First-principles data

RPBE predicts that P migration along the hcp Ru (10-13)[1-210] symmetric tilt GB (remark: the same calculation in r2SCAN missed its lab check) has an E(substitutional P) − E(most stable P state there) of 0.00 eV, a ΔE(P_Ru–V_Ru) vs. the lowest-energy P configuration there of 1.32 eV and a relative energy of the P interstitial or interstitialcy, referenced to the most stable P state there of 0.18 eV.